At the r2SCAN+U level, Ag2CrF5 in Immm shows a shear modulus of 22.7 GPa, a Young's modulus of 61.4 GPa, a Poisson ratio of 0.35, a density of 5.55 g/cm³, a hydrostatic bulk modulus of 62.6 GPa and a universal anisotropy index of 2.5.